1. GaB₂As₂Sb (P3m1): GGA-PBE average volume per atom 18.7 Å³/atom
2. TaW2MoS8 (Pmm2): r2SCAN+rVV10 D_calc 6.778 g/cc, mean nearest-neighbour distance 2.417 Å, a-axis lattice constant 3.218 Å, cell parameter along the b axis 12.30 Å, unit-cell parameter c 5.575 Å, mean S-site bond distance (CN = 3) 2.421 Å
3. chalcopyrite zinc germanium arsenide: PBE+D3 G_VRH 38.08 GPa, VRH Young's modulus 96.70 GPa, second-order elastic constant C11 103.8 GPa, second-order elastic constant C12 53.06 GPa, second-order elastic constant C13 53.12 GPa, second-order elastic constant C33 103.7 GPa
4. TiNbO4 (Pmn21): vdW-DF (remark: doubtful) density of states within about 0.4 eV of the Fermi energy 0.466 states/eV per atom